Computed values

r2SCAN shifted to the HSE06 gap predicts that Ba2HfOS3 (space group Immm) has a calculated onset above band gap of 0.21 eV, an onset of direct absorption at 10 per μm of 3.71 eV, a direct absorption at 589 nm of 0.00 per μm and an efficiency of an ideal solar cell 0.5 μm thick by direct absorption of 5.9 %. r2SCAN+rVV10 predicts that orthorhombic AuZrTe2 (space group Amm2, orthorhombic) has a mean Bader basin volume (Au) of 22.1 Å³, a mean Bader basin volume (Zr) of 15.2 Å³ and a mean Bader basin volume (Te) of 30.1 Å³. hybrid DFT (HSE06) predicts that triclinic C8H10N2O4 (space group P-1, triclinic) has a calculated least direct gap of 4.44 eV and a calculated band gap with spin-orbit coupling of 4.37 eV. DFT (r2SCAN) predicts that Mn2Co (space group C2/m) has a mean Bader charge (Mn) of 0.23 e and a mean Bader charge (Co) of -0.46 e. DFT (r2SCAN) gives NaAgV2O4F4 (space group P2/c) an electrons per atom (filled shells, F 2p) of 5.6 and a band centre from the valence band top (filled shells, F 2p) of -3.87 eV. DFT (r2SCAN) predicts that ZrAu3Zn2 (space group P-3m1) has a resistivity times mean free path along worst axis of 21.6 ×10⁻¹⁶ Ω m². DFT (r2SCAN) gives orthorhombic BaPd6Au6 (space group Immm, orthorhombic) a reflectance (450 nm) of 46 %, a reflectance (550 nm) of 51 %, a reflectance (633 nm) of 56 % and a reflectance (650 nm) of 57 %. DFT (r2SCAN) predicts that ScCu4Zn8 (space group I4/mmm) has a bulk modulus of 114 GPa. r2SCAN+rVV10 predicts that orthorhombic RbTl2Sn2I7 (space group Imm2, orthorhombic) has an energy of formation of -0.73 eV/atom. DFT (r2SCAN) predicts that orthorhombic Zr3NiPt2ZnAl2 (space group Amm2, orthorhombic) has a permittivity at 633 nm (ε1) of 0.70 and a permittivity at 633 nm (ε2) of 28. r2SCAN+rVV10 gives Ba3ScBi3 (space group Cmce) a hole mass (along c) of 0.45 m_e, a hole mass (along b) of 1.1 m_e and a hole mass (along a) of 3.2 m_e. r2SCAN+U gives trigonal SrCoOsO6 (space group P312, trigonal) a volume of 13.0 Å³/atom. DFT (r2SCAN) predicts that Ca5Ta4O15 (space group P-3c1) has an elastic constant (C11) of 304 GPa, an elastic constant (C12) of 126 GPa, an elastic constant (C13) of 97.1 GPa, an elastic constant (C33) of 205 GPa, an elastic constant (C44) of 87.0 GPa and an elastic constant (C14) of 8.3 GPa. r2SCAN+rVV10 gives tetragonal La7GaBi2N2 (space group I4/mmm, tetragonal) an electrons per atom (filled shells, Ga 4p) of 2.2, a band centre from the Fermi level (filled shells, Ga 4p) of -1.22 eV, an electrons per atom (filled shells, Bi 6s) of 1.6, a band centre from the Fermi level (filled shells, Bi 6s) of -11.00 eV, an electrons per atom (filled shells, Bi 6p) of 3.7 and a band centre from the Fermi level (filled shells, Bi 6p) of -2.59 eV. DFT (r2SCAN) predicts that hexagonal La3Y2Sn3 (space group P63/mcm, hexagonal) (remark: metallic, and in good metals electrons carry most of the heat) has a bulk over shear modulus of 1.57, a longitudinal sound speed of 3.94 km/s, a transverse sound speed of 2.31 km/s, a mean sound speed of 2.56 km/s, a Debye temperature of 240 K and a minimum lattice thermal conductivity of 0.47 W/(m K). DFT (r2SCAN) predicts that cubic perovskite KCdF3 has an elastic constant (C11) of 129 GPa, an elastic constant (C12) of 34.2 GPa and an elastic constant (C44) of 14.6 GPa.